First-principles data

Formula	Space group	Theory	Result	measured
orthorhombic sodium silver oxide (NaAg₃O₂)	#72	r²SCAN	high-frequency dielectric constant ε∞ 6.05; ionic dielectric constant ε_ion 1.93; RI 2.46; birefringence δ 0.179; below-bandgap Fresnel reflectance 0.178; electronic polarisability 14.2 Å³ per formula unit	-
tetragonal copper gallium aluminum sulfide (Cu₂GaAlS₄)	#82	HSE06	high-frequency dielectric constant ε∞ 5.89; RI 2.43; birefringence δ 0.009; below-bandgap Fresnel reflectance 0.173; electronic polarisability 21.9 Å³ per formula unit	-
orthorhombic Ag₅(AsO₄)F₂	#38	HSE06	high-frequency dielectric constant ε∞ 3.88; RI 1.97; birefringence δ 0.029; below-bandgap Fresnel reflectance 0.107; electronic polarisability 20.3 Å³ per formula unit	-
monoclinic yttrium scandium oxide (YSc₃O₆)	#11	HSE06	high-frequency dielectric constant ε∞ 4.19; RI 2.05; birefringence δ 0.072; below-bandgap Fresnel reflectance 0.118; electronic polarisability 14.2 Å³ per formula unit	-
Bi2S3	R-3c	HSE06	high-frequency dielectric constant ε∞ 11.4; RI 3.37; birefringence δ 0.030; below-bandgap Fresnel reflectance 0.294; electronic polarisability 25.3 Å³ per formula unit	Bi2S3 (orthorhombic, Pnma): electronic permittivity = 10.9
monoclinic SrAgSbTe₃	#11	HSE06	high-frequency dielectric constant ε∞ 12.3; RI 3.50; birefringence δ 0.644; below-bandgap Fresnel reflectance 0.309; electronic polarisability 35.5 Å³ per formula unit	-
triclinic iron aluminum tungsten oxide (FeAlW₂O₈)	#2	r2SCAN+U and HSE06	high-frequency dielectric constant ε∞ 7.99; ionic dielectric constant ε_ion 14.8; RI 2.83; birefringence δ 0.715; below-bandgap Fresnel reflectance 0.228; electronic polarisability 20.9 Å³ per formula unit	-
tetragonal chromium niobium vanadium oxide (CrNbVO₆)	#102	HSE06	high-frequency dielectric constant ε∞ 6.32; RI 2.51; birefringence δ 0.088; below-bandgap Fresnel reflectance 0.186; electronic polarisability 14.4 Å³ per formula unit	-